* Co-Ni-Cu compound Co$_{3}$Ni$_{5}$Cu$_{2}$ (space group P3m1): PBEsol unit-cell parameter a 2.463 Å, c lattice constant 20.16 Å
* Ti$_{2}$Zr$_{2}$MoC$_{5}$ (titanium zirconium molybdenum carbide) (space group R3m), Lu at the Zr position (site 1 of 2), 1 in every 8 substituted: r2SCAN unit-cell parameter a 3.174 Å, c lattice constant 38.95 Å, average distance from the dopant site to its 6 nearest neighbors 2.336 Å, relative change in volume per atom 0.299 %